ScYTe (P4/nmm); r2SCAN; bulk modulus 72 GPa
NaRb2P (P63/mmc); vdW-DF3-opt2; bulk modulus 16 GPa
TiGeO4 (I41/amd); PBEsol; bulk modulus 219 GPa
CuIr3N (Pm-3m); vdW-DF-C09; bulk modulus 283 GPa
PdNiCo6 (Pm), ordered, space group Pm, 67% unlike pairs; SevenNet-0 (machine-learned potential); bulk modulus 174 GPa
BiSF (P3m1); rev-vdW-DF2; bulk modulus 39 GPa
Mo3Al (Fm-3m); PBEsol; bulk modulus 232 GPa
ZnRhCl6 (R-3); SevenNet-l3i5 (machine-learned potential); bulk modulus 32 GPa
CdTe (R3m); HSE06; bulk modulus 39 GPa [measured: CdTe (4-coordinated): bulk modulus = 42 GPa]
SnScBaF (P4/nmm); SevenNet-0 (machine-learned potential) (remark: doubtful: it relaxed to a cell whose proportions differ from the given one's by over 8%); bulk modulus 54 GPa
Au5AsS4 (P-1); PET-OMat-S (machine-learned potential) (remark: doubtful: it relaxed to a cell whose proportions differ from the given one's by over 8%); bulk modulus 39 GPa
Ni9PdCo2 (P4/mmm); SevenNet-0 (machine-learned potential); bulk modulus 217 GPa